First-principles data

Formula, Case, Method, Remark, Result
zinc(II) oxide, "Sn-on-Zn substitution, charge +1, spin 1/2, about C3v symmetry, nucleus: Sn with 4 O at 2.01 to 2.02 Å, part of the defect and with the most spin", HSE06, probably depends on the cell's size; the isotropic part lacks core polarization, smallest-magnitude ¹¹⁹Sn A-tensor principal component -8637 MHz; principal ¹¹⁹Sn hyperfine coupling constant of intermediate magnitude -8637 MHz; principal ¹¹⁹Sn hyperfine coupling constant of largest magnitude -8640 MHz
aluminum arsenide, "Zn-on-Al substitution, -1 charge state, 1 × 10²⁰ defects per cm³, excluding phonon scattering by free carriers", PBEsol (partly with r2SCAN force constants) + T-matrix and Boltzmann transport, the same calculation in r2SCAN missed its lab check on dopants that give free carriers, phonon thermal conductivity at 300 K with the defect's mass mismatch but unchanged force constants 53.6 W/m-K